First-principles data

Compound, System, Theory, Remark, Bond length d(Cl-Mo) [Å], Length of the Cl-Si bond to the substrate [Å], Vertical distance above the highest heavy atom of the adsorbate-free surface [Å]
"clean, dimerized Si0.5Ge0.5(100) with p(2x2) dimer buckling", "Cl atom (bonded to Mo, and to Si of the surface) of intact adsorbed MoO2Cl2, θ = 0.82 nm⁻²", r2SCAN+rVV10, "one random arrangement of the alloy; at best metastable, as a reacted form is lower", 2.56, 2.28, 1.6